Computed values

hybrid DFT (HSE06) gives KNaZn<sub>2</sub>As<sub>2</sub> (P-3m1) (remark: doubtful: it includes the strain energy of another functional's geometry) a ΔE<sub>f</sub> of -0.53 eV/atom.
DFT (r2SCAN) gives WSe<sub>3</sub> (Im-3) (-1% biaxial strain in the (001) plane) (remark: without LO-TO splitting) a top zone-centre optical mode of 280 cm⁻¹.